Calculated properties

InGaZnO4 (amorphous, low density, 4.75 g/cm³), In atom (with a share of the trapped electrons; neighbours O at 2.20, 2.21 and 2.22 Å; nearest metal In at 2.81 Å; 2.24 Å from the defect) at an O vacancy (charge 0; the missing O was bonded to 3 In and 1 Ga; nearest metals In at 2.0 Å, Ga at 2.0 Å, In at 2.2 Å, In at 2.5 Å and Zn at 3.5 Å) by r²SCAN (remark: such values missed their lab check, which had only other elements; a learned potential made the glass) => quadrupole coupling constant C_Q of ¹¹⁵In -129 MHz, quadrupolar asymmetry parameter ηQ 0.47